Simulation summary

With r²SCAN+rVV10, from the Fermi surface, we obtain for Ti<sub>2</sub>CO in R-3m, no. 166 a mean free-carrier plasma frequency ω<sub>pl</sub> of 5.70 eV.
Calculations on Nb<sub>3</sub>Sb in Pm-3n, no. 223 with r²SCAN, from the Fermi surface yield a mean free-carrier plasma frequency ω<sub>pl</sub> of 2.35 eV.